We ran HSE06+BSE on CaMgGeSiN4 in P1 (2/2 SL) and found that its RI at 589 nm (incl. excitons) is 2.328.
When ordered KBr0.5Cl0.5 in P4/nmm (2/2 SL) is calculated with G0W0+BSE, the RI at 589 nm (incl. excitons) is 1.619.